At the PBE level, Al2 In3 N6 Sc1 [P31m] shows a lattice constant a of 5.913 Å, a cell length c of 5.492 Å, a ρ of 5.266 g/cm³, an average distance from each atom to its closest neighbor of 1.999 Å, a shortest N–X distance (X in the first shell) of 1.891 Å and a distance from nitrogen to the furthest atom in its first coordination sphere of 2.201 Å.
According to PBEsol, Co4 Ni1 Si10 [I4/m] ((001)-plane biaxial strain: -2.25%) has a lattice constant a of 8.218 Å, a cell length c of 5.482 Å, a ρ of 5.161 g/cm³, an average distance from each atom to its closest neighbor of 2.287 Å, a shortest Ni–X distance (X in the first shell) of 2.313 Å and a distance from nickel to the furthest atom in its first coordination sphere of 2.313 Å.
According to r2SCAN, Cd1 Pb2 Se1 Te2 [I4mm] has a lattice constant a of 4.455 Å, a cell length c of 18.69 Å, a ρ of 7.709 g/cm³ and an average distance from each atom to its closest neighbor of 3.011 Å.
According to r2SCAN, MgZnSn4O10 [Amm2] (+1% biaxial strain in the (001) plane) has a lattice constant a of 10.36 Å, a cell parameter along the b axis of 3.984 Å, a cell length c of 10.26 Å, a ρ of 5.681 g/cm³, an average distance from each atom to its closest neighbor of 2.017 Å and a shortest Zn–X distance (X in the first shell) of 1.954 Å.